| Compound | Space group | Theory | Result |
|---|---|---|---|
| Li3Te2 | C2, monoclinic | r2SCAN meta-GGA | calculated density 3.75 g/cm3; E_compound − E_competing phases 10 meV atom⁻¹; crystal binding energy relative to isolated atoms 2.92 eV/atom |
| CoNbTe2 | P21/c, monoclinic | r2SCAN+rVV10 | calculated density 7.41 g/cm3; E_compound − E_competing phases 77 meV atom⁻¹; crystal binding energy relative to isolated atoms 4.57 eV/atom; total DOS at the Fermi energy 0.47 per eV per atom |
| BaIn2BiSb | P2/m, monoclinic | r2SCAN+rVV10 | calculated density 6.43 g/cm3; E_compound − E_competing phases -5 meV atom⁻¹; crystal binding energy relative to isolated atoms 3.18 eV/atom |
| Sc2TcO5 | C2/c, monoclinic | r2SCAN meta-GGA | calculated density 4.96 g/cm3; E_compound − E_competing phases 62 meV atom⁻¹; crystal binding energy relative to isolated atoms 6.54 eV/atom |
| GeTeS4 | P1 | r2SCAN+rVV10 | calculated density 3.19 g/cm3; E_compound − E_competing phases 80 meV atom⁻¹; crystal binding energy relative to isolated atoms 3.26 eV/atom |
| AlSn2Se5F | P2/m, monoclinic | r2SCAN+rVV10 | calculated density 5.22 g/cm3; E_compound − E_competing phases 36 meV atom⁻¹; crystal binding energy relative to isolated atoms 3.81 eV/atom; total DOS at the Fermi energy 0.06 per eV per atom |
| SrAg3GaSe4 | C2/m, monoclinic | r2SCAN meta-GGA | calculated density 6.20 g/cm3; E_compound − E_competing phases 40 meV atom⁻¹; crystal binding energy relative to isolated atoms 3.37 eV/atom |
| Sr2HfZn | P4/nmm, tetragonal | r2SCAN meta-GGA | calculated density 4.81 g/cm3; E_compound − E_competing phases 12 meV atom⁻¹; crystal binding energy relative to isolated atoms 2.97 eV/atom; total DOS at the Fermi energy 0.49 per eV per atom |
| WMn3Al4Si4 | C2, monoclinic | r2SCAN meta-GGA | calculated density 6.04 g/cm3; E_compound − E_competing phases 80 meV atom⁻¹; crystal binding energy relative to isolated atoms 4.45 eV/atom; total DOS at the Fermi energy 0.32 per eV per atom |
| CoPt3 | P63/mmc, hexagonal | r2SCAN meta-GGA | calculated density 18.40 g/cm3; E_compound − E_competing phases 83 meV atom⁻¹; crystal binding energy relative to isolated atoms 5.49 eV/atom; total DOS at the Fermi energy 1.13 per eV per atom |
| Pr2Cd6O8(O2) | C2/m, monoclinic | r2SCAN meta-GGA | calculated density 6.71 g/cm3; E_compound − E_competing phases 57 meV atom⁻¹ |
| W4Zn3 | Fmmm, orthorhombic | r2SCAN meta-GGA | calculated density 14.51 g/cm3; E_compound − E_competing phases 105 meV atom⁻¹; crystal binding energy relative to isolated atoms 5.08 eV/atom; total DOS at the Fermi energy 0.28 per eV per atom |